Simulation summary

With GGA-PBEsol, we obtain for PbGeCSi (P3m1) a lowest ω_opt(Γ) (< 0 if imaginary) of 49.26 cm-1. With rSCAN, we obtain for HfWN2 (P-6m2) a formation energy from the elements of -0.98 eV atom⁻¹. With GFN1-xTB (tight binding), we obtain for β-gallia (C2/m) ((001) in-plane biaxial strain of +1.2%) a ΔE vs. the undeformed cell of 2.561 meV atom⁻¹ and an average in-plane stress (σxx + σyy)/2 (tensile > 0) of 2.956 GPa. Calculations on an isolated sheet of CdZnCl4 with HSE06@PBE yield an EA of 3.52 eV. Calculations on Sn3ZnO4 (Pmm2) ((001) in-plane biaxial strain of -1.5%) with PBE+D3(BJ) yield an εs of 15.9. Calculations on Ni3Ru (R-3m) with r²SCAN+rVV10 yield a magnetic moment of 0.63 μB per atom. With r²SCAN+rVV10, we obtain for TiSi2O6 (C2) a calculated lowest direct band-gap energy E_dir of 4.935 eV. With GGA-PBEsol, we obtain for RuWO5 (Amm2) a formation energy from the elements of -1.65 eV atom⁻¹.